Simulation summary

cubic Au in #225, vacancy-mediated Si diffusion, on Au's site, paired with a vacancy of Au | DFT-r2SCAN (remark: not checked against measurements) | E_saddle,max (solute hops) − E_min (solute–vacancy pair) 0.03 eV